Simulation summary

Calculations on HfTa2WO10 (P4mm) with r²SCAN (remark: doubtful) yield a mh* (harmonic average over directions) of 0.598 m0.